First-principles data

## NH3 adsorbed on α-quartz SiO2(0001) with 9.7 F per nm², coverage 0.70 per nm², intact
rev-vdW-DF2//r2SCAN+rVV10 results
remark: not checked against measurements
adsorption energy E_ads (negative = exothermic): -0.60 eV

## H₂O adsorbed at the bare (001) face of monoclinic HfO₂, 0.95 intact molecules per nm²
rev-vdW-DF2//r2SCAN+rVV10 results
remark: the surface is metastable, as it has a lower form; at best metastable, as a reacted form is lower in r2SCAN+rVV10
adsorption energy E_ads (negative = exothermic): -1.41 eV

## EtSH adsorbed on fluorinated α-Al2O3(0001), with 15.3 bridging F per nm², 0.73 intact molecules per nm²
RPBE-D3//r2SCAN+rVV10 results
remark: not checked against measurements
adsorption energy E_ads (negative = exothermic): -0.30 eV

## trisilylamine adsorbed on bare Si(100), with buckled dimers (p(2×2)), 0.85 intact molecules per nm²
ωB97M-V//r2SCAN+rVV10 results
remark: the same calculation in r2SCAN+rVV10 missed its lab check; at best metastable, as a reacted form is lower in r2SCAN+rVV10
adsorption energy E_ads (negative = exothermic): -1.28 eV

## MoCl₅(ads) on NH-precovered Mo(110) with a NH areal density of 10.7 × 10^14 cm⁻², in-plane cell area 1.12 nm²
rev-vdW-DF2 results
remark: this method missed its lab check on clean surfaces; the layer rearranges into a higher form than its reference, and a lower one may exist; an adsorbed state may be short-lived
E_ads (negative if bound): -3.02 eV

## Zr(NMe2)4 adsorbed on hydroxylated anatase TiO2(001), with 4.7 terminal OH per nm², 0.78 intact molecules per nm²
HSE06-D3//r2SCAN+rVV10 results
remark: not checked against measurements; the real surface's reconstruction is left out; at best metastable, as a reacted form is lower in r2SCAN+rVV10
adsorption energy E_ads (negative = exothermic): -2.11 eV

## (benzene)(1,3-cyclohexadiene)ruthenium adsorbed on Ru(0001), with a quarter layer of O in hcp hollows (2×2), 0.99 intact molecules per nm²
r2SCAN+rVV10 results
remark: not checked against measurements
adsorption energy E_ads (negative = exothermic): -1.41 eV